Calculated properties

ωB97X-D3(BJ) gives gaseous GeCl2(NCMe) (name: (acetonitrile)dichlorogermanium) a Ge Hirshfeld charge of 0.30 e, a Hirshfeld partial charge on each chlorine atom of -0.25 e and a Hirshfeld charge on the acetonitrile ligand of 0.20 e.
ωB97X-D3(BJ) gives gaseous GeCl4(PMe3) (name: tetrachloro(trimethylphosphine)germanium) a Ge Hirshfeld charge of 0.34 e, a min. signed Hirshfeld charge on one Cl atom of -0.21 e, a most positive stockholder (Hirshfeld) charge of any Cl atom of -0.17 e and a Hirshfeld charge on the trimethylphosphine ligand of 0.38 e.
ωB97X-D3(BJ) gives gaseous GeHMe2 (name: hydridodimethylgermanium) a Ge Hirshfeld charge of 0.25 e, a Hirshfeld charge q of the H atom bonded only to the central Ge of -0.07 e, a Hirshfeld fragment charge per coordinated methyl group of -0.09 e, a Hirshfeld spin density on Ge of 0.76, a spin population (Hirshfeld) of the terminal hydrogen attached to the central germanium of 0.06 and a Hirshfeld Nα − Nβ for each methyl ligand of 0.09.
ωB97X-D3(BJ) predicts that gaseous GeMe4 (name: tetramethylgermane) has a Ge Hirshfeld charge of 0.40 e and a Hirshfeld fragment charge per coordinated methyl group of -0.10 e.